[r²SCAN ΔSCF] amorphous mixed oxide of indium, gallium and zinc in the atomic proportions 3:1:1, Ga atom (neighbours O at 1.87, 1.90, 1.91 and 2.18 Å; H at 1.63 Å; nearest metal Zn at 2.98 Å; 1.63 Å from the defect) at an O vacancy holding one H (charge -1; as H on metal; the missing O was bonded to 3 In and 1 Ga; nearest metals Ga at 1.7 Å, In at 2.4 Å, In at 2.6 Å, In at 2.9 Å and In at 3.4 Å) (remark: not checked against measurements; a learned potential made the glass; it may ionize in a larger cell; metals trap two of the electrons, and in HSE06 such forms are almost never as stable as charge +1; includes a lasting rearrangement of the glass; without the cell's charged background, about 0.2 eV higher per unit of positive charge): gallium 2p core-level binding energy minus its mean value in the film without defects = -0.13 eV
[scalar-relativistic r²SCAN] isolated neutral Fe–I atom pair, unrestricted formalism, lowest electronic state obtained: ⟨S²⟩ at 0.3 Å = 0.76, ⟨S²⟩ at 0.35 Å = 8.76, ⟨S²⟩ at 0.4 Å = 0.76, ⟨S²⟩ at 0.45 Å = 0.76, ⟨S²⟩ at 0.5 Å = 0.76, ⟨S²⟩ at 0.6 Å = 0.76
[LC-ωPBE-D3(BJ)/SMD//B3LYP-D4 with no outer waters and a literature proton hydration energy] the aqueous half-reaction [Ce(C2H4O2)(OH)(H2O)7]³⁺ + e⁻ ⇌ [Ce(C2H3O2)(H2O)7]²⁺ + H2O, ligand, in any protonation state: acetate (remark: the same calculation in ωB97M-V/SMD missed its lab check; the method's mean absolute error on like measurements is 0.44 V): standard electrode potential vs SHE = 2.77 V
[PBE0-D3(BJ) on r²SCAN+rVV10 geometries] OSG (SiCOH) with one methyl group per three Si atoms (modeled as Si30C10O55H30), reaction Si-O + NH3 → Si-NH2 + H-O of one molecule with one Si-O bond, for one 1.62 Å Si–O bond chosen for its low-energy transition state, attacked Si coordinated by 4 O, leaving O by 2 Si, Si–O–Si angle 122° (remark: the same calculation in r2SCAN+rVV10 missed its lab check on reaction energies; the glass is a bond-switching model): product-state energy with the free molecule plus empty glass as the zero of energy (negative = more stable) = 0.15 eV
[PBEsol] TiO2 in the rutile structure with Sn occupying 1 of the Ti sites in 8 formula units, commensurately strained (101) thin film on MoO2, film space group P1, ideal rutile frame, monodomain, mechanically clamped (constant strain), 0 K (remark: the same calculation in r2SCAN+rVV10 missed its lab check; for one orientation of the dopants; the cell is polar, so this may be a frozen ferroelectric's response; r2SCAN+rVV10 missed a lab check of how strain shifts anatase's soft mode; undoped rutile TiO2 comes out much too soft): out-of-plane polarization change ΔP_⊥ under a field of 1 MV/cm applied in the softer sense = 11.34 μC/cm2, out-of-plane energy storage density at 1 MV/cm (softer polarity) = 5.69 J/cm³
[r²SCAN+rVV10 with PBEsol's Born charges and ε∞] superlattice built from repeated rutile TiO2/ZrO2 (100) bilayers, 3 and 3 cation planes in turn, stress-free, space group P2, the ideal rutile cell's axes, single domain at 0 K and fixed strain (remark: this method missed its lab check; the cell is polar, so this may be a frozen ferroelectric's response; undoped rutile TiO2 comes out much too soft): mean static dielectric constant ε_0 = 43.2, static dielectric constant along the stacking direction = 44.4, static dielectric constant along a = 44.4, zero-frequency dielectric constant for E ∥ b = 49.7, static dielectric constant along c = 35.5
[HSE06 on r²SCAN geometries] NbN (space group P-6m2), ruthenium diffusing interstitially (remark: not checked against measurements; a hybrid on so coarse a k-mesh is unreliable in a metal): migration barrier within the (001) plane = 2.01 eV
[harmonic transition-state theory on optB88-vdW//rev-vdW-DF2] SiBrI(ads) → SiI(ads) + Br(ads) on C54-TiSi2(131) (Si/Ti termination, a < b < c) (remark: the same calculation in rev-vdW-DF2 missed its lab check on barriers; the surface itself rearranges; a lower minimum than the products' lies just after the saddle; the barrier may be far too high, as the path may not begin at the reactant's lowest pose; the saddle is mainly another motion than the bond's breaking): log10 of the site-normalized backward rate constant in s⁻¹ at unit coverages, 300 °C = 5.6
[LC-ωPBE-D3(BJ)/SMD//B3LYP-D4 with no outer waters] aqueous conversion of [In(C4H5O4)(OH)(H2O)4]⁺ (octahedral, singlet, ligand bound by 1 carboxyl O, protonated at carboxyl O) to [In(C4H5O4)(OH)(H2O)3]⁺ (octahedral, singlet, ligand bound by 2 carboxyl O, protonated at carboxyl O), balanced by liquid water; ligand, in any protonation state: succinate (remark: not checked against measurements): standard ΔG at 25 °C = -7.9 kJ mol⁻¹
[ωB97M-V without VV10//ωB97X-D3(BJ)] gaseous LaH(vinyl)2, name: hydridodivinyllanthanum (remark: not checked against measurements): mean static electronic polarisability = 15.0 Å³
[PBE0-D3(BJ) on r²SCAN+rVV10 geometries] hydrogen-free silicon oxycarbide glass with 9 atomic percent carbon (simulated as Si42C10O64), reaction Si-C + NH3 → Si-NH2 + H-C of one molecule with one Si-C bond, at one 1.96 Å bond picked for a low product, with the attacked Si bonded to 3 O and 1 C, and the leaving C to 4 Si at angles of 105°, 106° and 127° to the bond (remark: the glass is a bond-switching model): calculated E_g(Γ) before the molecule arrives = 6.71 eV, calculated cell bandgap at the Γ point with the molecule adjacent, prior to reaction = 6.69 eV, calculated product-state energy gap of the cell at the Gamma point = 6.55 eV
[CCSD(T)//ωB97X-D3(BJ)] formation of the AlFI⁺/I⁻ ion pair in electron collisions with free AlFI2 molecules (remark: not checked against measurements): thermochemical threshold at 0 K = 8.18 eV
[HSE06] ordered Hf0.5Zr0.5O2 (space group Pc), hafnium vacancy, polar orthorhombic phase, Hf and Zr in alternate (001) planes, charge -1, spin 1/2, about C1 symmetry, nucleus: Zr with 7 O at 2.02 to 2.42 Å, 2.42 Å from the atom with the most spin (remark: the state is in doubt): quadrupole interaction constant eQV_zz/h for zirconium-91 = -53.9 MHz, η = 0.32, net spin within the atom's Voronoi cell = 0.001 electrons, p-projected spin magnetization within the atom's PAW sphere = 0.001 electrons, atomic d spin population ρ_d (PAW sphere) = -0.001 electrons
[transition-state theory on optB88-vdW//r²SCAN+rVV10] clean (110) surface of tungsten, H2 adsorbed on a full inhibitor layer of bis(dimethylamino)dimethylsilane (bound by SiMe2(NMe2)2 → SiC4H12N* + C2H6N*; 1.3 per nm²), 1.48 nm² surface unit cell (remark: r2SCAN+rVV10 missed its lab check on layers' densities and losses): log10 of the rate constant for non-dissociative desorption in s⁻¹ at 150 °C = 11.9, log10 of the rate constant for non-dissociative desorption in s⁻¹ at 250 °C = 11.9, log10 of the rate constant for non-dissociative desorption in s⁻¹ at 350 °C = 11.8, log10 of the rate constant for non-dissociative desorption in s⁻¹ at 450 °C = 11.8
[r²SCAN] amorphous InGaZnO4 of low density (4.75 g/cm³), In atom (bonded to 5 O; 2.80 Å from the defect) at interstitial H (charge -1; as H on metal; nearest metals In at 1.9 Å, In at 2.1 Å, In at 2.8 Å, In at 2.8 Å and Zn at 2.9 Å) (remark: such values missed their lab check, which had only other elements; a learned potential made the glass; the structure isn't a minimum in HSE06; usually not the lowest form at this charge; the sign means little, as η is near 1): QCC C_Q for In-115 = 286 MHz, quadrupole asymmetry parameter η = 0.93
[transition-state theory on optB88-vdW//r²SCAN+rVV10] OH-terminated amorphous SiO2 (4.1 OH nm⁻²), reaction O-H* + Ru(EtCp)2 → O-Ru(EtCp)* + EtCpH (Ru(EtCp)2 = bis(ethylcyclopentadienyl)ruthenium) at a full inhibitor layer of 1,2,4-triazole (bound by triazole + OH* → C2H2N3* + H2O; 3.4 per nm²), less one molecule per cell,, in-plane cell area 1.45 nm², pressure of the gas 10 Pa (remark: not checked against measurements; one patch of a glass that a learned potential made; the slab has a lower form; with estimated vibrations): Arrhenius activation energy of the surface reaction starting from the adsorbed state at 250 °C = 2.01 eV, log10(k/s⁻¹) from the adsorbed state at 250 °C = -8.3, decadic logarithm of the reverse reaction rate constant, k in s⁻¹, at 250 °C = 4.5, E_a for desorption of the gaseous product (Arrhenius, 250 °C) = 1.37 eV, log10 of the desorption rate constant of the gaseous product in s⁻¹ at 250 °C = 4.6, decadic logarithm of the reaction probability per incident molecule at 250 °C = -16.6
[ωB97M-V//ωB97X-D3(BJ)] gaseous MoMeCl5, name: pentachloro(methyl)molybdenum: contribution of molybdenum 4d atomic orbitals to the molecular orbital holding the excess electron in the relaxed anion = 66 %, contribution of chlorine 3p atomic orbitals to the molecular orbital holding the excess electron in the relaxed anion = 31 %, root-mean-square radius of the excess electron's orbital at the optimized anion geometry = 1.7 Å
[r²SCAN+rVV10] borophosphosilicate glass with three B and two P to 14 Si (modelled as Si28B6P4O75), reaction Si-O + HF → Si-F + H-O of one molecule with one Si-O bond, at one 1.63 Å bond picked for a low transition state, with the attacked Si bonded to 4 O, and the leaving O to 2 Si at an angle of 126° to the bond (remark: barely checked against measurements; the glass is a bond-switching model; probably about 0.2 eV too low, to judge by coupled cluster on molecules; the highest of 2 saddles): transition-state energy relative to the gas-phase molecule and pristine glass = 0.48 eV, barrier to reaction from the molecule's energetically most favourable state beside the bond = 0.80 eV
[transition-state theory on optB88-vdW//r²SCAN+rVV10] OH-terminated amorphous Ta2O5 (4.7 OH nm⁻²), reaction O-H* + HfCp(NMe2)3 → O-Hf(C5H5)(NMe2)2* + HNMe2 (HfCp(NMe2)3 = (cyclopentadienyl)tris(dimethylamido)hafnium), in-plane cell area 1.27 nm², pressure of the gas 10 Pa (remark: r2SCAN+rVV10 missed its lab check on sticking probabilities; an upper limit; no saddle was found; one patch of a glass that a learned potential made; the slab has a lower form): log₁₀ of the net reaction rate per surface site (s⁻¹) at 150 °C, side reactions ignored = 4.1, log₁₀ of the net reaction rate per surface site (s⁻¹) at 250 °C, side reactions ignored = 4.1, log₁₀ of the net reaction rate per surface site (s⁻¹) at 350 °C, side reactions ignored = 4.0, log₁₀ of the net reaction rate per surface site (s⁻¹) at 450 °C, side reactions ignored = 4.0
[r²SCAN] monoclinic HfO2 (space group P21/c), As on O's site, threefold O site, charge -1, As relaxed off the site: length of each of the 2 shortest As–Hf contacts, counting neighbors of As and of its unrelaxed position = 2.43 Å, spring constant for stretching between arsenic and each of the 2 closest hafnium atoms adjacent to it or to its initial position = 13.0 eV/Å², arsenic–hafnium separation (3rd closest Hf atom neighbouring As or its initial position) = 2.63 Å, As–Hf bond-stretching force constant (3rd closest Hf atom among the neighbours of As and of its original site) = 5.2 eV/Å², shortest As–O distance among the neighbors of As and of its initial site = 2.81 Å, k_stretch(As–O) for the O closest to As among those adjacent to it or to its initial site = 3.9 eV/Å²
[r²SCAN+rVV10//rev-vdW-DF2] reaction Al(MeCp)I2* → AlI2* + (MeCp)* on Al/Sc-terminated Al3Sc(111) (remark: this method puts whole depositions too far uphill): energy of reaction with all species adsorbed separately = -0.33 eV
[LAK on r²SCAN geometries] amorphous In-Ga-O with In:Ga = 3:1, O atom (bonded to 2 In and 1 Ga; 2.76 Å from the defect) at an O vacancy holding one H (charge +1; as H on metal; the missing O was bonded to 1 In and 2 Ga; nearest metals Ga at 1.7 Å, In at 2.2 Å, Ga at 2.4 Å, Ga at 2.7 Å and Ga at 3.5 Å) (remark: such values missed their lab check; a learned potential made the glass): ¹⁷O quadrupolar coupling constant C_Q = 4.40 MHz
[ωB97M(2) with measured sublimation enthalpies] the reaction Ru(Me-amd)2(CO)2(g) + 2/5 (CH3)3CNH2(g) → Ru(s) + 16/5 CH3NHCHCH2(g) + 2 CO(g) + 3/5 N2(g), Me-amd: N,N'-dimethylacetamidinate (remark: the same calculation in ωB97M-V missed its lab check): reaction enthalpy at 298 K = 3.17 eV
[B2GP-PLYP-D3(BJ)//ωB97X-D3(BJ)] e + HfOCl → Cl + HfO+ + 2e (dissociative ionization, gas phase) (remark: not checked against measurements): thermochemical threshold at 0 K = 12.04 eV